Simulation summary

Crystal; Symmetry; Method; ΔH_f [eV atom⁻¹]; experiment
Al2Se2S; Imm2; r2SCAN meta-GGA; -1.08; -
orthorhombic Ba₂Ir₅B₄; Fmmm, orthorhombic; r2SCAN meta-GGA; -0.54; -
tetragonal ZrHg; P4/mmm, tetragonal; rev-vdW-DF2; -0.24; -
monoclinic Cd₂Co₃O₈; C2/m, monoclinic; r2SCAN meta-GGA; -1.19; -
monoclinic Bi₄MgO₉; P2/c, monoclinic; HSE06 hybrid DFT; -1.11; -
orthorhombic AgSn₂Se₃; Immm, orthorhombic; r²SCAN+rVV10; -0.37; -
chalcopyrite AgGaSe₂; I4̄2d, tetragonal; r2SCAN meta-GGA; -0.54; formation enthalpy -0.6203 eV/atom (298 K, EMF)
cubic MgRh₂Sn; Fm3̄m, cubic; r2SCAN meta-GGA; -0.67; -